{"formula": "AuCu2Al3", "sg": "P4/mmm, No. 123", "xc": "SevenNet-0 (machine-learned potential)", "lowest Γ-point phonon frequency excluding acoustic modes (imaginary reported as negative) [cm^-1]": 47.93}
{"formula": "CdTaNO2", "sg": "P4mm", "xc": "SevenNet-l3i5 (machine-learned potential)", "lowest Γ-point phonon frequency excluding acoustic modes (imaginary reported as negative) [cm^-1]": -71.51}